Computed values

DD-PBE0 on HSE06 geometries predicts that a defect pair of interstitial H and substitutional vanadium on the Si site in 4H-carborundum (4H polytype, charge state 0, S = 1, at the quasi-cubic Si site, approximately Cs symmetry) has a spin population summed over all C atoms of 0.07 electrons, a spin population summed over all H atoms of 0.09 electrons, a spin population summed over all Si atoms of 0.12 electrons and a spin population summed over all V atoms of 1.72 electrons.
DD-PBE0 on HSE06 geometries gives a defect pair of substitutional C on the P site and substitutional C on the P site in InP (indium monophosphide) (q = +1, S = 1/2, approximate Cs symmetry) (remark: this charge is never the stable one) a spin population summed over all C atoms of 0.00 electrons, a spin population summed over all In atoms of 0.59 electrons and a spin population summed over all P atoms of 0.41 electrons.